First-principles data

With r2SCAN meta-GGA, we obtain for the recoil ejection of SiCl from the surface of α-cristobalite SiO2(101) with 4.9 single silanols per nm², then modified (added HCl: 0.6 per nm²) (kick along the outward normal to the group SiCl as a whole, which has 3 Si-O bonds to the surface and whose Si lies 3.51 Å below the highest atom, 1.63 nm² cell at 0 K) a mean Si-O bond length between it and the substrate before the kick of 1.61 Å, an intragroup Si-Cl bond length before the kick of 2.03 Å, a net charge of the group from Bader analysis before the impulse of 2.42 e, a pre-kick Bader charge of the kicked Si of 3.17 e and an avg. Bader charge (bonded O neighbors, pre-kick) of -1.62 e.